| Formula | Case | Functional | Remark | Result |
|---|---|---|---|---|
| one osmium atom adsorbed on a graphene sheet | - | transition-state theory on rev-vdW-DF2 | the same calculation in r2SCAN+rVV10 missed its lab check on barriers; the prefactor is assumed, and may be tenfold off | surface-diffusion hop rate per path, lowest-barrier direction, 25 °C 560000 s⁻¹; surface-diffusion hop rate per path, lowest-barrier direction, 100 °C 1.8e+07 s⁻¹; surface-diffusion hop rate per path, lowest-barrier direction, 250 °C 1e+09 s⁻¹; surface-diffusion hop rate per path, lowest-barrier direction, 400 °C 1.1e+10 s⁻¹ |
| amorphous 10:1:1 indium-gallium-zinc oxide | O atom (bonded to 4 In; 2.66 Å from the defect) at an O vacancy with one H 2.6 Å away (charge -1; as H on metal; the missing O was bonded to 3 In; the metals nearest to the vacant site are In at 1.9 Å, In at 2.2 Å, In at 2.3 Å, In at 2.9 Å and Zn at 3.2 Å) | HSE06 on r²SCAN geometries | such values missed their lab check; a learned potential made the glass; it may ionize in a larger cell; metals trap two of the electrons, and in HSE06 such forms are almost never as stable as charge +1 | NQCC C_Q for ¹⁷O 4.01 MHz |
| α-cristobalite SiO2(101) with 4.9 single silanols per nm² | band of the skeletal bend at CH bonded to two C and Mg (mixed with the bend of CH bonded to two C and Mg; the higher in wavenumber of 2 such; 2 modes per cell) at the reacting site after the step O-SiMe3* + MgCp2 → O-Mg(C5H5)* + Si(C5H5)Me3 (earlier: SiMe3(NMe2) binds at O-H and loses NMe2 as HNMe2), 1.6 nm² cell | r²SCAN+rVV10 | not checked against measurements; the product may have lower forms | IR intensity per cell from the dynamic dipole normal to the surface 0.1 km/mol |
| Bi_n cluster (n = 3) on a clean wurtzite ZnO(101̄0) slab | lowest-lying isomer found, unreacted with the support | PBEsol | the same calculation in r2SCAN+rVV10 missed its lab check | energy gain per atom on clustering of isolated adatoms (positive if clustering is favourable) 0.91 eV; energy required to detach a single atom from the cluster onto the bare surface as an isolated adatom 1.06 eV; E_b = (E_slab + n E_atom − E_cluster/slab)/n 2.57 eV |